Computed values

Compound; Case; Functional; Mean Born effective charge on Nb atoms [e]; Mean Born effective charge on Hf atoms [e]; Mean Born effective charge on Sr atoms [e]; Mean Born effective charge on O atoms [e]
monoclinic P21/c HfO2 co-doped with Sr (3.12%) and Nb (6.25%) on the cation sublattice; zero stress, one Hf29Nb2SrO64 special quasirandom structure (SQS); r2SCAN+rVV10; 6.16; 5.17; 2.61; -2.58